DFT results

When the (10-10) surface of GaLa$_{6}$Sb$_{2}$ (space group P-62m, #189) (22.1 Å slab) is calculated with SevenNet-l3i5 (machine-learned potential), the surface energy is 0.43 J/m².
We ran rVV10 on GaRhSe$_{3}$ (space group P2$_{1}$/m, #11) and found that its bulk modulus is 29 GPa.
We ran GGA-PBEsol on Ag$_{5}$Al$_{2}$ (space group R-3m, #166) and found that its lowest optical phonon at the zone centre (negative if imaginary) is 38.85 cm⁻¹.
We ran GGA-PBEsol on the neutral Cu$_{\mathrm{i}}$ defect in F$_{6}$MoNi (space group R-3, #148) (32-atom host supercell, chemical potentials taken from the elemental phases) and found that its defect formation energy is 2.31 eV.